{"compound": "[TiOCl2(H2O)3] in aqueous solution", "system": "distorted coordination octahedron, total spin 0", "method": "B3LYP-D4/C-PCM with no outer waters", "remark": "a structure keeps a stray imaginary mode", "length of the shortest Ti–Cl bond [angstrom]": 2.342, "longest Ti–Cl bond length [angstrom]": 2.349, "Ti–O(oxido) bond length [angstrom]": 1.631, "r_min(Ti–O_water) [angstrom]": 2.137, "longest Ti–O(H2O) bond [angstrom]": 2.506}